First-principles data

Calculations on silicon dissolved at low concentration in SeZr3 (Pnma) with DFT-r2SCAN (remark: it replaces Se; with a chemical potential of -3.17 eV for the replaced atom) yield a solution energy E_sol (elemental solute reference) of -2.48 eV. Calculations on selenium dissolved at low concentration in orthorhombic CMo2 with DFT-r2SCAN (remark: it replaces C; with a chemical potential of -0.4 eV for the replaced atom) yield a solution energy E_sol (elemental solute reference) of 3.61 eV. Calculations on copper dissolved at low concentration in Ni2In-type GaMnPt with DFT-r2SCAN (remark: it replaces Pt; with a chemical potential of -1.49 eV for the replaced atom) yield a solution energy E_sol (elemental solute reference) of -0.03 eV. Calculations on silicon dissolved at low concentration in Ce3In (Pm-3m) with DFT-r2SCAN (remark: it replaces In; with a chemical potential of -1.36 eV for the replaced atom) yield a solution energy E_sol (elemental solute reference) of -1.46 eV. With DFT-r2SCAN, we obtain for chromium dissolved at low concentration in hexagonal Si2Ta (remark: it replaces Ta; with a chemical potential of -1.38 eV for the replaced atom) a solution energy E_sol (elemental solute reference) of -0.06 eV.